Co at a Ru site of the [-111] Σ7 (321) symmetric tilt grain boundary in RuAl with the CsCl structure, segregation site: most compressed Ru, boundary area per solute atom = 1.00 nm²
functional: DFT (r2SCAN)
remark: not checked against measurements
E_seg relative to a substitutional site in bulk RuAl (negative if bound): -0.46 eV